Calculated properties

When the (0001) surface of AmCl3 in P63/m (8.2 Å film) is calculated with DFT-PBEsol, the net moment is 1.50 μB per atom.
When Te substituting for As (site 3 of 5) in Al3In3PAs5 in Pm, monoclinic (substitution level 1/10) is calculated with hybrid DFT (HSE06) (remark: doubtful: it includes the strain energy of another functional's geometry), the substitution energy is 1.25 eV.
We ran hybrid DFT (HSE06) on Ba substituting for Cs in Zn2RbCsP2 in P-3m1, trigonal (substitution level 1/4) (remark: doubtful: it includes the strain energy of another functional's geometry) and found that its substitution energy is -0.14 eV.
When NbVO4(110) in C2/m, monoclinic (7.3 Å thin film) is calculated with DFT (r2SCAN), the ionization potential is 4.91 eV.
When Pb substituting for Si in strontium zinc silicate (Sr2ZnSi2O7) in P-42_1m, tetragonal (substitution level 1/8) is calculated with hybrid DFT (HSE06), the lattice constant a is 8.065 Å, the lattice constant c is 5.268 Å, the mean distance from the doped site to its 4 nearest neighbours is 2.031 Å and the change in volume per atom is 2.872 %.
When Au2PtMg3(101) in P4/mmm, tetragonal (9.1 Å thin film) is calculated with hybrid DFT (HSE06) (remark: doubtful: it includes the strain energy of another functional's geometry), the surface energy is 1.22 J/m².
We ran r2SCAN+rVV10 on Ti2HfSiC4(11-20) in P3m1, trigonal (6.7 Å thin film) and found that its ionization potential is 4.11 eV.
We ran DFT (r2SCAN) on a neutral Sn vacancy in a sheet of Sn2Ti2ZrSe10 (supercell of 30 atoms) and found that its height between the outermost atoms is 3.501 Å.
When W3Cr in Fm-3m is calculated with PBEsol+DMFT, the largest lasting moment of a d shell in the paramagnet is 0.170 μB, the largest instantaneous moment of a d shell is 1.899 μB and the mass enhancement of the quasiparticles is 1.117.
When a neutral Cu vacancy in FeB-type CuY (Cu-rich environment, 32 atoms per supercell) is calculated with r2SCAN+rVV10, the defect formation energy is 1.04 eV.
When Li4OBrCl in Cmcm, orthorhombic is calculated with DFT (LDA), the computed band gap is 5.07 eV.
When the (100) surface of MoNi5 in Cmmm (3.6 Å film) is calculated with vdW-DF-C09, the work function is 4.58 eV.
We ran WC on HfZrTi4N6 in Cm and found that its density of states within about 0.4 eV of the Fermi level is 0.392 states/eV per atom and its energy of mixing from HfTi2N3 and ZrTi2N3 in the C2/m structure is 0.455 meV/atom.
When MoWSnSeS5 in Cm, monoclinic is calculated with DFT (LDA), the density of states within about 0.4 eV of the Fermi level is 0.237 states/eV per atom.
When a neutral Mg vacancy in Cd3MgTe4 in Pm, monoclinic (supercell of 32 atoms) is calculated with hybrid DFT (HSE06), the computed gap between filled and empty levels is 0.000 eV.
When I substituting for Te in Ni2Y5Te in Fmmm, orthorhombic (substitution level 1/4) is calculated with vdW-DF-cx, the density of states within about 0.4 eV of the Fermi level is 1.013 states/eV per atom.
We ran r2SCAN+rVV10 on a neutral Te vacancy (next to 3 Sb) in Sn2Sb2Te5 in P-3m1, trigonal (supercell of 36 atoms) and found that its computed gap between filled and empty levels is 0.000 eV.
We ran DFT-PBEsol on Nb substituting for Si in thortveitite (scandium disilicate) (substitution level 1/8) and found that its substitution energy is 2.62 eV.
When a neutral Fe antisite on the Au site in AuFeSc2 in P4/mmm, tetragonal (supercell of 32 atoms) is calculated with TM (remark: doubtful: the cells may be in different spin or electronic states, so their differences needn't come from the stated change), the density of states within about 0.4 eV of the Fermi level is 0.710 states/eV per atom, the spin polarisation near the Fermi level is -16.61 %, the net spin moment of the cell is 3.771 μB and the largest spin moment on one atom is 2.121 μB.
When Ga3Pd2Ca3Ge(10-10) in P-62m, hexagonal (18.8 Å thin film) is calculated with DFT (r2SCAN), the work function is 2.81 eV.
We ran PET-MAD-S 1.6 (machine-learned potential) on Pd2ScY in P4/mmm, tetragonal and found that its elastic constant C44 is 27.20 GPa, its Poisson's ratio (Hill average) is 0.343, its longitudinal speed of sound in a polycrystal is 4.141 km/s, its transverse speed of sound in a polycrystal is 2.025 km/s and its elastic Debye temperature is 250.9 K.
When GaBiO3(001) in P2_1/c, monoclinic (3.8 Å thin film) is calculated with vdW-DF-C09 (remark: doubtful: it includes the strain energy of another functional's geometry), the surface energy is 0.66 J/m².
When V4C2PS(11-20) in P-6m2, hexagonal (4.6 Å thin film) is calculated with DFT (LDA), the work function is 4.76 eV.
When the (101) surface of Lu2MoO6 in I-42m (7.7 Å film) is calculated with HISS, the computed smallest direct gap is 5.835 eV.